First-principles data

Task: estimate the r2SCAN+rVV10 result for the reaction C=C + HCl → C(Cl)-CH of one molecule with one C=C bond in a-C:H with a hydrogen content of 36 at.% (simulation cell C96H54) (at one 1.32 Å bond picked as typical, with the attacked C bonded to 3 C, and the double bond's other C to 1 H and 2 C at angles of 117° and 122° to the bond) (remark: this method missed its lab check on reaction energies; the glass is a bond-switching model).
Answer: reaction energy (from the free gas and the empty glass, negative if favourable) 0.54 eV